Formula, System, Theory, Remark, C_Q (e²qQ/h) of ¹⁷O [MHz]
amorphous In-Ga oxide (In:Ga = 1:1), "O atom (bonded to 2 In and 1 Ga; 3.04 Å from the defect) at an O vacancy (charge 0; the missing O was bonded to 3 In and 1 Ga; nearest metals Ga at 1.5 Å, In at 2.0 Å, In at 2.4 Å, In at 2.5 Å and Ga at 3.5 Å)", LAK on r²SCAN geometries, such values missed their lab check; a learned potential made the glass, 4.26